gas-phase reaction AlEt3(NMe3) → AlEt3 + NMe3
functional: a collision-limit estimate on CCSD(T)//PBE0-D3(BJ)
remark: not checked against measurements
log10 of an upper bound on the high-pressure rate constant in s⁻¹ (200 °C): 6.2
log10 of an upper bound on the high-pressure rate constant in s⁻¹ (300 °C): 8.4
log10 of an upper bound on the high-pressure rate constant in s⁻¹ (400 °C): 10.0

gas-phase reaction In(triaz)3 → In(triaz)2 + triaz, triaz: 1,3-diisopropyltriazenido
functional: a collision-limit estimate on ωB97M-V//PBE0-D3(BJ)
remark: not checked against measurements
log10 of an upper bound on the high-pressure rate constant in s⁻¹ (200 °C): -14.8
log10 of an upper bound on the high-pressure rate constant in s⁻¹ (300 °C): -8.1
log10 of an upper bound on the high-pressure rate constant in s⁻¹ (400 °C): -3.4

gas-phase reaction Mo(PhEt)(CO)3 → Mo(CO)3 + PhEt, PhEt: ethylbenzene
functional: a collision-limit estimate on PBE0-D3(BJ)
remark: not checked against measurements
log10 of an upper bound on the high-pressure rate constant in s⁻¹ (200 °C): -8.9
log10 of an upper bound on the high-pressure rate constant in s⁻¹ (300 °C): -3.9
log10 of an upper bound on the high-pressure rate constant in s⁻¹ (400 °C): -0.4

gas-phase reaction MoEtCl5 → MoCl5 + Et
functional: a collision-limit estimate on ωB97M(2)//PBE0-D3(BJ)
remark: not checked against measurements
log10 of an upper bound on the high-pressure rate constant in s⁻¹ (200 °C): 12.4

gas-phase reaction Zr(MeCp)(NH2)3 → Zr(MeCp)(NH2)2 + NH2
functional: a collision-limit estimate on ωB97M-V//PBE0-D3(BJ)
remark: not checked against measurements
log10 of an upper bound on the high-pressure rate constant in s⁻¹ (200 °C): -24.8
log10 of an upper bound on the high-pressure rate constant in s⁻¹ (300 °C): -17.3
log10 of an upper bound on the high-pressure rate constant in s⁻¹ (400 °C): -12.0

gas-phase reaction V(SH)4 → V(SH)3 + SH
functional: a collision-limit estimate on ωB97M(2)//PBE0-D3(BJ)
remark: not checked against measurements
log10 of an upper bound on the high-pressure rate constant in s⁻¹ (200 °C): -13.1
log10 of an upper bound on the high-pressure rate constant in s⁻¹ (300 °C): -7.6
log10 of an upper bound on the high-pressure rate constant in s⁻¹ (400 °C): -3.7

gas-phase reaction Mo(NEtMe)6 → Mo(NEtMe)5 + NEtMe
functional: a collision-limit estimate on ωB97M-V//PBE0-D3(BJ)
remark: not checked against measurements; the functionals disagree widely; at the collision or kT/h limit
log10 of an upper bound on the high-pressure rate constant in s⁻¹ (400 °C): 13.1

gas-phase reaction AlMeCl2 → AlCl2 + Me
functional: a collision-limit estimate on PBE0-D3(BJ)
remark: not checked against measurements
log10 of an upper bound on the high-pressure rate constant in s⁻¹ (200 °C): -19.2
log10 of an upper bound on the high-pressure rate constant in s⁻¹ (300 °C): -12.7
log10 of an upper bound on the high-pressure rate constant in s⁻¹ (400 °C): -8.1

gas-phase reaction W(iBu)F5 → WF5 + iBu
functional: a collision-limit estimate on ωB97M-V//PBE0-D3(BJ)
remark: not checked against measurements
log10 of an upper bound on the high-pressure rate constant in s⁻¹ (200 °C): 0.7
log10 of an upper bound on the high-pressure rate constant in s⁻¹ (300 °C): 4.2
log10 of an upper bound on the high-pressure rate constant in s⁻¹ (400 °C): 6.7

gas-phase reaction [LuH3]2 → 2 LuH3
functional: a collision-limit estimate on ωB97M(2)//PBE0-D3(BJ)
remark: not checked against measurements
log10 of an upper bound on the high-pressure rate constant in s⁻¹ (200 °C): -9.8
log10 of an upper bound on the high-pressure rate constant in s⁻¹ (300 °C): -4.7
log10 of an upper bound on the high-pressure rate constant in s⁻¹ (400 °C): -1.2

gas-phase reaction CaMe2 → CaMe + Me
functional: a collision-limit estimate on r2SCAN-D4//PBE0-D3(BJ)
remark: not checked against measurements
log10 of an upper bound on the high-pressure rate constant in s⁻¹ (200 °C): -4.8
log10 of an upper bound on the high-pressure rate constant in s⁻¹ (300 °C): -1.1
log10 of an upper bound on the high-pressure rate constant in s⁻¹ (400 °C): 1.5

the gas-phase reaction MoCpMe(CO)3 → MoCpMe(CO)2 + CO
functional: a collision-limit estimate on ωB97M-V//PBE0-D3(BJ)
remark: not checked against measurements
log10 of an upper bound on the high-pressure rate constant in s⁻¹ (200 °C): 2.4
log10 of an upper bound on the high-pressure rate constant in s⁻¹ (300 °C): 5.2
log10 of an upper bound on the high-pressure rate constant in s⁻¹ (400 °C): 7.1

gas-phase reaction BCl2 → BCl + Cl
functional: a collision-limit estimate on r2SCAN-D4//PBE0-D3(BJ)
remark: not checked against measurements
log10 of an upper bound on the high-pressure rate constant in s⁻¹ (200 °C): -26.4
log10 of an upper bound on the high-pressure rate constant in s⁻¹ (300 °C): -19.1
log10 of an upper bound on the high-pressure rate constant in s⁻¹ (400 °C): -14.0

the gas-phase reaction Ga(C5Me5) → Ga + C5Me5
functional: a collision-limit estimate on ωB97M(2)//PBE0-D3(BJ)
remark: not checked against measurements
log10 of an upper bound on the high-pressure rate constant in s⁻¹ (200 °C): -19.4
log10 of an upper bound on the high-pressure rate constant in s⁻¹ (300 °C): -12.9
log10 of an upper bound on the high-pressure rate constant in s⁻¹ (400 °C): -8.3

gas-phase reaction Ti(NMe2)3(OCH2CF3) → Ti(NMe2)3 + OCH2CF3
functional: a collision-limit estimate on r2SCAN-D4//PBE0-D3(BJ)
remark: not checked against measurements
log10 of an upper bound on the high-pressure rate constant in s⁻¹ (200 °C): -30.1
log10 of an upper bound on the high-pressure rate constant in s⁻¹ (300 °C): -21.3
log10 of an upper bound on the high-pressure rate constant in s⁻¹ (400 °C): -15.2

gas-phase reaction Sn(iPr)(NMe2)3 → Sn(iPr)(NMe2)2 + NMe2
functional: a collision-limit estimate on CCSD(T)//PBE0-D3(BJ)
remark: not checked against measurements
log10 of an upper bound on the high-pressure rate constant in s⁻¹ (200 °C): -7.6
log10 of an upper bound on the high-pressure rate constant in s⁻¹ (300 °C): -2.7
log10 of an upper bound on the high-pressure rate constant in s⁻¹ (400 °C): 0.8